Q: What does HSE06 on r2SCAN+rVV10 geometries give for 5-layer MoSe2 in the AbA–BcB–CaC–AbA–CaC stacking order (bottom to top) (site letters run upward through the stack, cations lowercase and anions uppercase) (remark: not checked against measurements)?
A: The computed band gap Eg is 1.49 eV.

Q: What does DFT-HSE06 give for cation-codoped polar orthorhombic ZrO2 containing Ba (3.12% of cation sites) and W (3.12% of cation sites) (fully relaxed, single Zr30BaWO64 SQS) (remark: not checked against measurements)?
A: The computed band gap Eg (counting any defect levels) is 4.15 eV.

Q: What does DFT (LDA) give for cation-codoped polar orthorhombic ZrO2 containing Ba (6.25% of cation sites) and Nb (12.5% of cation sites) (fully relaxed, single Zr26Nb4Ba2O64 SQS) (remark: not checked against measurements)?
A: The computed band gap Eg (counting any defect levels) is 2.50 eV.

Task: estimate the DFT-r2SCAN result for cation-codoped polar orthorhombic ZrO2 containing Sc (12.5% of cation sites) and W (6.25% of cation sites) (fully relaxed, single Zr26Sc4W2O64 SQS) (remark: not checked against measurements).
Answer: computed band gap Eg (counting any defect levels) 2.80 eV

Task: estimate the HSE06 on r2SCAN+rVV10 geometries result for polar orthorhombic (Pca21) Hf0.5Zr0.5O2 with Er on 6.25% of the cation sites and compensating vacancies on 1.56% of the O sites (clamped to the polar phase's (001) plane at -2% biaxial strain, in its own lowest orientation, one quasi-random Hf15Zr15Er2O63 cell) (remark: not checked against measurements; 4f levels left out).
Answer: computed band gap Eg (counting any defect levels) 4.93 eV

Q: What does HSE06 on r2SCAN+rVV10 geometries give for cation-codoped polar orthorhombic HfO2 containing Sr (6.25% of cation sites) and W (6.25% of cation sites) (zero stress, single Hf28Sr2W2O64 SQS cell, homogeneous polarization switching with polar and spacer layers interchanged) (remark: another path to the same state is lower)?
A: The computed band gap Eg (at the transition state) is 4.28 eV.

Task: estimate the HSE06 on r2SCAN+rVV10 geometries result for AlN with dual cation substitution by Be (16.7%) and Ge (16.7%) in the layered-hexagonal (h-BN-type) phase, layers held planar (fully relaxed, single Al32Be8Ge8N48 SQS) (remark: this method missed its lab check).
Answer: computed band gap Eg (counting any defect levels) 3.04 eV

Q: What does HSE06 on r2SCAN+rVV10 geometries give for polar orthorhombic (Pca21) ZrO2 with Ba on 6.25% of the cation sites and compensating vacancies on 3.12% of the O sites (clamped to the polar phase's (001) plane at -2% biaxial strain, in its own lowest orientation, one quasi-random Zr30Ba2O62 cell) (remark: not checked against measurements)?
A: The computed band gap Eg (counting any defect levels) is 5.27 eV.

Task: estimate the HSE06 on r2SCAN+rVV10 geometries result for rock salt AlN with Mg on 12.5% of the cation sites and Ge on 12.5% of the cation sites (stress-free, one quasi-random Al36Mg6Ge6N48 cell) (remark: this method missed its lab check).
Answer: computed band gap Eg (counting any defect levels) 3.91 eV

Q: What does r2SCAN+rVV10 give for charge-compensated Gd-doped tetragonal HfO2 (P42/nmc) with Gd on 6.25% of cation sites and vacancies on 1.56% of O sites (εxx = εyy = -1% referred to the polar phase's (001) plane, this phase's own lowest-energy orientation, one SQS realization, Hf30Gd2O63) (remark: not checked against measurements; the tetragonal cell is distorted, and is tetragonal only on average; 4f levels left out)?
A: The computed band gap Eg (counting any defect levels) is 4.97 eV.

Task: estimate the HSE06 on r2SCAN+rVV10 geometries result for Pca2₁ ZrO2 with 6.25% Mg on cation sites, compensated by vacancies on 3.12% of O sites ((001) film, +2% biaxial strain, Zr30Mg2O62 SQS cell, homogeneous polarization switching via Pbcm with O crossing the cation planes) (remark: includes an atom's hop to another site).
Answer: computed band gap Eg (at the transition state) 4.64 eV

Q: What does HSE06 on r2SCAN+rVV10 geometries give for the SnS-type SnGeSSe monolayer with an upper Ge–S sublayer and a lower Sn–Se sublayer (relaxed from a polar start) (remark: not checked against measurements)?
A: The computed band gap Eg is 1.66 eV.

Q: What does DFT-r2SCAN give for Sc-doped antipolar orthorhombic Pbca Hf0.75Zr0.25O2 with 6.25% Sc on the cation sites and 1.56% charge-compensating O vacancies on the O sites (fully relaxed, single Hf23Zr7Sc2O63 SQS) (remark: not checked against measurements)?
A: The computed band gap Eg (counting any defect levels) is 4.09 eV.

Q: What does DFT-PBEsol give for Ba-doped Sr5Ti4O13 (Ruddlesden-Popper phase, 4 Sr replaced per 2 formula units) (most favourable arrangement found, vanishing stress tensor, Fmm2) (remark: not checked against measurements)?
A: The computed band gap Eg is 1.78 eV.

Task: estimate the HSE06 on r2SCAN+rVV10 geometries result for the antipolar Pbca phase of HfO2 with 6.25% Ti substitution on the cation sublattice (εxx = εyy = +2% referred to the polar phase's (001) plane, this phase's own lowest-energy orientation, one SQS realization, Hf30Ti2O64) (remark: not checked against measurements).
Answer: computed band gap Eg (counting any defect levels) 4.62 eV

Task: estimate the DFT-PBEsol result for Al0.75Sc0.25N with dual cation substitution by Mg (8.33%) and Si (8.33%) in the layered-hexagonal (h-BN-type) phase, layers held planar (fully relaxed, single Al28Sc12Si4Mg4N48 SQS) (remark: the same calculation in HSE06 missed its lab check).
Answer: computed band gap Eg (counting any defect levels) 1.86 eV

Task: estimate the HSE06 on r2SCAN+rVV10 geometries result for Ge-doped rock-salt MgO (1 Ge replacing Mg, 1 Mg vacancy, 16 formula units) (lowest-energy arrangement identified, zero stress, space group I4/mmm) (remark: not checked against measurements).
Answer: computed band gap Eg 6.09 eV

Q: What does r2SCAN+rVV10 give for Sr-doped antipolar orthorhombic Pbca HfO2 with 6.25% Sr on the cation sites and 3.12% charge-compensating O vacancies on the O sites (εxx = εyy = +2% referred to the polar phase's (111) plane, this phase's own lowest-energy orientation, one SQS realization, Hf30Sr2O62) (remark: not checked against measurements)?
A: The computed band gap Eg (counting any defect levels) is 4.58 eV.

Task: estimate the HSE06 on r2SCAN+rVV10 geometries result for Pca2₁ Hf0.5Zr0.5O2 with an uncompensated oxygen-vacancy concentration of 1.56% of the O sublattice ((111) film, +2% biaxial strain, Hf16Zr16O63 SQS cell, homogeneous polarization switching with polar and spacer layers interchanged) (remark: another path to the same state is lower).
Answer: computed band gap Eg (at the transition state) 2.34 eV

Task: estimate the HSE06 on r2SCAN+rVV10 geometries result for a bilayer of PtSSe (S-Pt-Se from the bottom) on PtS2 in AbC AbC stacking (sites lettered from the bottom, anions in capitals, strained to a common lattice) (remark: not checked against measurements).
Answer: computed band gap Eg 1.47 eV

Q: What does HSE06 on r2SCAN+rVV10 geometries give for a bilayer of PtSSe (Se-Pt-S from the bottom) on H-MoTe2 in AbA CbA stacking (sites lettered from the bottom, anions in capitals, strained to a common lattice) (remark: not checked against measurements)?
A: The computed band gap Eg is 1.41 eV.

Task: estimate the DFT-PBEsol result for zinc blende AlN with Ga on 16.7% of the cation sites and Lu on 16.7% of the cation sites (stress-free, one quasi-random Al32Ga8Lu8N48 cell) (remark: the same calculation in HSE06 missed its lab check).
Answer: computed band gap Eg (counting any defect levels) 2.94 eV

Q: What does r2SCAN+rVV10 give for Ca-doped antipolar orthorhombic Pbca HfO2 with 6.25% Ca on the cation sites and 3.12% charge-compensating O vacancies on the O sites (εxx = εyy = -2% referred to the polar phase's (111) plane, this phase's own lowest-energy orientation, one SQS realization, Hf30Ca2O62) (remark: not checked against measurements)?
A: The computed band gap Eg (counting any defect levels) is 4.43 eV.

Q: What does HSE06 on r2SCAN+rVV10 geometries give for AlN with 6.25% cation-site Si doping compensated by 2.08% cation-site vacancies in the layered-hexagonal (h-BN-type) phase, layers held planar (epitaxially strained to the (0001) plane of the wurtzite phase at +1% biaxial strain, single Al44Si3N48 SQS) (remark: this method missed its lab check)?
A: The computed band gap Eg (counting any defect levels) is 4.61 eV.

Q: What does DFT-HSE06 give for tetragonal (P42/nmc) HfO2 with Sr on 3.12% of the cation sites and Ta on 6.25% of the cation sites (stress-free, one quasi-random Hf29Ta2SrO64 cell) (remark: not checked against measurements; the tetragonal cell is distorted, and is tetragonal only on average)?
A: The computed band gap Eg (counting any defect levels) is 5.48 eV.

Q: What does optB86b-vdW give for the bilayer of one H-MoTe2 layer on one polar CuGaP2Se6 layer (√3×√3 on 1×1 cells, rotated by 30°, the polar layer strained to fit, the polar layer's dipole towards H-MoTe2, which lies on its side with the Cu) (remark: not checked against measurements; the polarity is only the starting one, as the polar layer doesn't keep both)?
A: The computed band gap Eg is 0.65 eV.

Q: What does HSE06 on r2SCAN+rVV10 geometries give for La-substituted wurtzite Zn0.67Mg0.33O (cation-site fraction 8.33%) with compensating cation vacancies (cation-site fraction 4.17%) (zero stress, one Zn26Mg16La4O48 SQS supercell, coherent switching path through the planar layered-hexagonal structure) (remark: includes an atom's hop to another site)?
A: The computed band gap Eg (at the transition state) is 3.20 eV.

Q: What does HSE06 on r2SCAN+rVV10 geometries give for antipolar orthorhombic (Pbca) ZrO2 with Al on 12.5% of the cation sites and compensating vacancies on 3.12% of the O sites (clamped to the polar phase's (001) plane at 0% biaxial strain, in its own lowest orientation, one quasi-random Zr28Al4O62 cell) (remark: not checked against measurements)?
A: The computed band gap Eg (counting any defect levels) is 4.98 eV.

Q: What does HSE06 on r2SCAN+rVV10 geometries give for GaN with dual cation substitution by Ca (16.7%) and Zr (16.7%) in the layered-hexagonal (h-BN-type) phase, layers held planar (epitaxially strained to the (0001) plane of the wurtzite phase at -2% biaxial strain, single Ga32Ca8Zr8N48 SQS) (remark: this method missed its lab check)?
A: The computed band gap Eg (counting any defect levels) is 2.65 eV.

Task: estimate the HSE06 on r2SCAN+rVV10 geometries result for AlN with dual cation substitution by In (8.33%) and Y (8.33%) in the layered-hexagonal (h-BN-type) phase, layers held planar (fully relaxed, single Al40In4Y4N48 SQS) (remark: this method missed its lab check).
Answer: computed band gap Eg (counting any defect levels) 3.58 eV

Task: estimate the DFT (LDA) result for rock salt AlN with As on 4.17% of the anion sites (σ = 0, Al48N46As2 supercell) (remark: the same calculation in HSE06 missed its lab check).
Answer: computed band gap Eg (counting any defect levels) 2.23 eV

Task: estimate the HSE06 on r2SCAN+rVV10 geometries result for wurtzite-type AlN with magnesium substituted on 16.7% and silicon on 16.7% of the cation sites ((0001) film, -2% biaxial strain, one Al32Mg8Si8N48 SQS, lowest-barrier unconstrained switching path found, 48 f.u.).
Answer: computed band gap Eg (at the transition state) 3.91 eV